{"formula": "gas-phase dissociative electron attachment e⁻ + Te(tBu)F → Te(tBu) + F⁻", "xc": "CCSD(T)//ωB97X-D3(BJ)", "remark": "not checked against measurements", "0 K thermochemical limit for the reaction [eV]": 0.30}
{"formula": "gas-phase dissociative ionization e⁻ + BHMeCl → BMeCl + H⁺ + 2 e⁻", "xc": "PBE0-D3(BJ)//ωB97X-D3(BJ)", "remark": "not checked against measurements", "0 K thermochemical limit for the reaction [eV]": 17.89}
{"formula": "electron ionization of gaseous FeCl(CO) with neutral loss of FeCl to leave CO⁺ and 2 free electrons", "xc": "ωB97M-V//ωB97X-D3(BJ)", "remark": "not checked against measurements; a ground state's spin is unsure", "0 K thermochemical limit for the reaction [eV]": 15.76}
{"formula": "gas-phase dissociative ionization e⁻ + GaH3(py) → GaH3⁺ (as loosely held pieces) + pyridine + 2 e⁻", "case": "py: pyridine", "xc": "ωB97M-V//ωB97X-D3(BJ)", "remark": "not checked against measurements", "0 K thermochemical limit for the reaction [eV]": 11.16}
{"formula": "gas-phase ion-pair formation e⁻ + GeMe3(SiH3) → GeMe2(SiH3)⁺ + CH3⁻ + e⁻", "xc": "PBE0-D3(BJ)//ωB97X-D3(BJ)", "remark": "not checked against measurements", "0 K thermochemical limit for the reaction [eV]": 9.78}
{"formula": "the gas-phase dissociative ionization e⁻ + Pt(CO)2(NCMe) → Pt(CO)2 + MeCN⁺ + 2 e⁻", "case": "NCMe: acetonitrile", "xc": "B2GP-PLYP-D3(BJ)//ωB97X-D3(BJ)", "remark": "not checked against measurements", "0 K thermochemical limit for the reaction [eV]": 12.52}
{"formula": "gas-phase dissociative electron attachment e⁻ + SiMe3(nPr) → SiMe3⁻ + nPr", "xc": "B2GP-PLYP-D3(BJ)//ωB97X-D3(BJ)", "remark": "not checked against measurements", "0 K thermochemical limit for the reaction [eV]": 2.94}
{"formula": "the gas-phase ion-pair formation e⁻ + AlHEt2 → AlHEt⁺ + C2H5⁻ + e⁻", "xc": "r2SCAN-D4//ωB97X-D3(BJ)", "remark": "not checked against measurements", "0 K thermochemical limit for the reaction [eV]": 10.04}
{"formula": "gas-phase electron-impact dissociative ionization BH2Br + e⁻ → H⁺ + BHBr + 2e⁻", "xc": "CCSD(T)//ωB97X-D3(BJ)", "remark": "not checked against measurements", "0 K thermochemical limit for the reaction [eV]": 18.03}
{"formula": "gas-phase dissociative electron attachment e⁻ + Al(iBu)Cl2 → AlCl2⁻ + iBu", "xc": "CCSD(T)//ωB97X-D3(BJ)", "remark": "not checked against measurements", "0 K thermochemical limit for the reaction [eV]": 1.09}
{"formula": "the gas-phase dissociative ionization e⁻ + Fe(chd)(CO)2 → Fe(chd)(CO) + CO⁺ + 2 e⁻", "case": "chd: 1,3-cyclohexadiene", "xc": "B2GP-PLYP-D3(BJ)//ωB97X-D3(BJ)", "remark": "not checked against measurements; the double hybrid and the other functionals disagree; a ground state's spin is unsure", "0 K thermochemical limit for the reaction [eV]": 16.29}
{"formula": "gas-phase dissociative electron attachment e⁻ + SnH2(NMe2) → SnH2 + NMe2⁻", "xc": "B2GP-PLYP-D3(BJ)//ωB97X-D3(BJ)", "remark": "not checked against measurements", "0 K thermochemical limit for the reaction [eV]": 1.17}
{"formula": "electron-induced fragmentation of a free SiH2(OSiH3) molecule into SiH2 + SiH3O⁺ + 2e⁻ with the ion in a rearranged structure", "xc": "B2GP-PLYP-D3(BJ)//ωB97X-D3(BJ)", "remark": "not checked against measurements", "0 K thermochemical limit for the reaction [eV]": 10.72}
{"formula": "the gas-phase dissociative electron attachment e⁻ + CF3OH → CF3 + OH⁻", "case": "parent molecule: trifluoromethanol", "xc": "PBE0-D3(BJ)//ωB97X-D3(BJ)", "remark": "not checked against measurements", "0 K thermochemical limit for the reaction [eV]": 3.13}
{"formula": "electron-induced dipolar dissociation of gaseous SeBr3 into Br⁻ and SeBr2⁺", "xc": "PBE0-D3(BJ)//ωB97X-D3(BJ)", "remark": "not checked against measurements", "0 K thermochemical limit for the reaction [eV]": 6.49}
{"formula": "gas-phase dissociative electron attachment e⁻ + GaMe(NMe2)2 → GaMe(NMe2)⁻ + NMe2", "xc": "r2SCAN-D4//ωB97X-D3(BJ)", "remark": "not checked against measurements", "0 K thermochemical limit for the reaction [eV]": 1.73}